DFT (PBEsol) run on La₆SeSO₆ (#146) finished: enthalpy of mixing ΔH_mix from the R3̄ end members La₃SO₃ and La₃SeO₃ = 2.645 meV atom⁻¹